Calculations on a calcium–silicon defect pair (CaAl–SiAl) in 2H-aluminum nitride (charge +1, C1 symmetry, local vibrational mode: the only one, mainly a stretch of N-Si) with HSE06 at r2SCAN's lattice (remark: may lie within the host's longitudinal optical band) yield a harmonic vibrational wavenumber of 925 cm^-1.
With rev-vdW-DF2, we obtain for the band of the antisymmetric C-H stretch of CH3 bonded to Si (6 modes per cell) at the reacting site before the step O-SiMe3* + ZnEt2 → O-ZnEt* + SiMe3Et (earlier: SiMe3(NMe2) binds at O-H and loses NMe2 as HNMe2) on hydroxylated α-Al2O3(0001) surface with 15.3 bridging OH groups per nm² (lateral cell size 1.4 nm²) (remark: such values missed their lab check in r2SCAN+rVV10) a mean harmonic wavenumber weighted by IR intensity of 2997 cm^-1.
Calculations on the band of the symmetric C-H stretch of CH3 bonded to C (mixed with the antisymmetric C-H stretch of CH3 bonded to N; one mode per cell) at the reacting site after the step O-H* + (O)2Hf(NEtMe)2* → (O)3Hf(NEtMe)* + HNEtMe (earlier: Hf(NEtMe)4 binds at O-H and loses NEtMe as HNEtMe, then the grafted group loses NEtMe as HNEtMe to another O-H) on amorphous SiO2 surface with 4.1 OH groups per nm² (lateral cell size 1.5 nm²) with rev-vdW-DF2 (remark: such values missed their lab check in r2SCAN+rVV10; one small patch, and a learned potential made the glass; the product may have lower forms) yield an ω_harm of 2939 cm^-1.
Calculations on an arsenic–hydrogen defect pair (As_Ge–H_i) in germanium-I (at the measured lattice, charge 0, C3v symmetry, local vibrational mode: the highest of 2, mainly a stretch of Ge-H) with r2SCAN (remark: the cell may be too small) yield a harmonic vibrational wavenumber of 1770 cm^-1, a harmonic frequency calculated in the 64-atom host supercell with one k-point of 1761 cm^-1 and a harmonic frequency with the defect's H replaced by D of 1258 cm^-1.
Calculations on the band of the umbrella of GeH3 bonded to Si (2 modes per cell) at the reacting site after the step Ge2H6(g) → GeH3* + GeH3* (at two neighbouring top atoms (bare Si and bare Si)) on H/Si(111) (H-capped everywhere but the reacting site) (lateral cell size 1.2 nm²) with PBEsol (remark: the product may have lower forms) yield a mean harmonic wavenumber weighted by IR intensity of 742 cm^-1.
Calculations on the band of the C-H stretch of CH bonded to two C and Ru (4 modes per cell) at the reacting site after the step O-H* + Ru(EtCp)(dmpd) → O-Ru(EtCp)* + Hdmpd (dmpd = 2,4-dimethylpentadienyl) on hydroxylated monoclinic HfO2(-111), with 2.3 terminal OH and 2.3 bridging OH per nm² (1.3 nm² cell) with rev-vdW-DF2 (remark: such values missed their lab check in r2SCAN+rVV10; the product may have lower forms) yield a mean harmonic wavenumber weighted by IR intensity of 3121 cm^-1.
With r2SCAN, we obtain for a vacancy–hydrogen defect pair (V_Si–H_i) in zinc-blende silicon carbide (3C polytype, charge -1, C3v symmetry, local vibrational mode: the 2nd highest of 2, a bend or wag of H across its bond to C, 2-fold degenerate) a harmonic vibrational wavenumber of 1031 cm^-1.
With r2SCAN, we obtain for an oxygen–phosphorus defect pair (OSe–PSe) in 2H-tungsten diselenide (2H polytype, at the measured lattice, charge 0, C1 symmetry, local vibrational mode: the 7th highest of 7, mostly of atoms other than the defect's O and P, in a phonon gap) (remark: its lab check passed, but had no case like this) a harmonic vibrational wavenumber of 158 cm^-1.
With rev-vdW-DF2, we obtain for the band of the rock of NH2 bonded to Si (mixed with the bend of NH bonded to two Si; the lower in wavenumber of 2 such; one mode per cell) at the reacting site before the step N-MoF5* + NH3 → N-MoF4(NH2)* + HF (earlier: MoF6 binds at N-H and loses F as HF; one surface proton had also moved) on (0001)-oriented β-Si3N4 with 6.0 NH2 and 6.0 NH surface species per nm² (lateral cell size 1.5 nm²) (remark: such values missed their lab check in r2SCAN+rVV10) an ω_harm of 791 cm^-1.
Calculations on a germanium–silicon defect pair (GeIn–SiIn) in bixbyite indium oxide (charge +2, C1 symmetry, local vibrational mode: the 2nd highest of 5 found about its light atoms, mainly a stretch of O-Si) with HSE06 at r2SCAN's lattice (remark: its lab check passed, but had no case like this) yield a harmonic vibrational wavenumber of 779 cm^-1.
With r2SCAN+rVV10, we obtain for the band of the C-H stretch of CH bonded to two C and Ir (the higher in wavenumber of 2 such; 4 modes per cell) at the reacting site after the step RuCp2 → Ru(C5H5)* + C5H5* on pristine Ir(111) slab (lateral cell size 1.0 nm²) (remark: such values missed their lab check in r2SCAN+rVV10; the product may have lower forms) a mean harmonic wavenumber weighted by IR intensity of 3174 cm^-1, a 0→1 transition wavenumber (Morse oscillator estimate) of 3044 cm^-1 and a harmonic frequency of the deuterated isotopologue (D replacing H) of 2348 cm^-1.
Calculations on a sulfur–hydrogen defect pair (S_C–H_i) in cubic diamond (carbon) (charge 0, Cs symmetry, local vibrational mode: the highest of 3, mainly a stretch of S-H) with RPBE at r2SCAN's lattice yield a harmonic vibrational wavenumber of 3045 cm^-1.
With r2SCAN+rVV10, we obtain for the band of the symmetric C-H stretch of CH3 bonded to Al (one mode per cell) at the reacting site after the step SiMe3* → SiMe2* + Me* (earlier: SiMe3(NMe2) dissociates at its bond to NMe2) on pristine Al(111) slab (lateral cell size 1.1 nm²) (remark: such values missed their lab check in r2SCAN+rVV10; the product may have lower forms) an ω_harm of 2984 cm^-1, a 0→1 transition wavenumber (Morse oscillator estimate) of 2853 cm^-1 and a harmonic frequency of the deuterated isotopologue (D replacing H) of 2142 cm^-1.
Calculations on the band of the bend of OH bonded to Ga and In (the higher in wavenumber of 2 such; one mode per cell) at the reacting site after the step O-Si(SiCl3)Cl2* + H2O → O-Si(SiCl3)Cl(OH)* + HCl (earlier: Si2Cl6 binds at O-H and loses Cl as HCl; SiCl3 = trichlorosilyl) on amorphous InGaZnO4 surface with 6.9 OH groups per nm² (lateral cell size 1.2 nm²) with PBEsol (remark: such values missed their lab check in r2SCAN+rVV10; one small patch, and a learned potential made the glass; another conformer than in r2SCAN+rVV10; the product may have lower forms) yield an ω_harm of 984 cm^-1.
With r2SCAN+rVV10, we obtain for the band of the rock of CH3 bonded to C (the 3rd highest in wavenumber of 4 such; 2 modes per cell) at the reacting site after the step AlMe2(OiPr) → AlMe(OiPr)* + Me* on bare Ru(0001) (1.0 nm² cell) (remark: such values missed their lab check in r2SCAN+rVV10; the product may have lower forms) a mean harmonic wavenumber weighted by IR intensity of 908 cm^-1 and a harmonic frequency of the deuterated isotopologue (D replacing H) of 690 cm^-1.
With rev-vdW-DF2, we obtain for the band of the Mo-Cl stretch of Cl bonded to Mo (mixed with the antisymmetric Ti-N stretch of N bonded to Mo and three Ti; one mode per cell) at the reacting site after the step N-H* + MoO2Cl2 → N-MoO2Cl* + HCl on TiN(111) slab with a full monolayer of NH at the lattice sites of the next N layer (lateral cell size 0.9 nm²) (remark: such values missed their lab check in r2SCAN+rVV10; an idealized termination; the product may have lower forms) an ω_harm of 373 cm^-1.